Computed values

When Si2GeSn [R3m] is calculated with LDA, the electronic DOS in a window of about ±0.4 eV centered on the Fermi energy is 0.101 states/eV per atom.